DFT results

Within r²SCAN ΔSCF on r²SCAN+rVV10 geometries, a surface Rh atom (bonded to 9 Rh, and to C of the adsorbate; 0.1 Å above the adsorbate-free surface's top heavy atom) beside the adsorbed product of the step OMe* → O* + CH3* (earlier: OMe is adsorbed alone) on pristine Rh(111) (adsorbed at an areal density of 1.01/nm²) (remark: the product may have lower forms) is found to have an E<sub>B</sub>(Rh 3d5/2) (E<sub>F</sub> = 0, calibrated to one experimental line) of 307.11 eV, a Rh 3d5/2 core-level shift with respect to the substrate line of -0.11 eV, a Rh 3d5/2 core-level shift excluding final-state screening, relative to the same line of the substrate of -0.25 eV and a ΔBE_final(Rh 3d5/2) vs. substrate peak of 0.14 eV.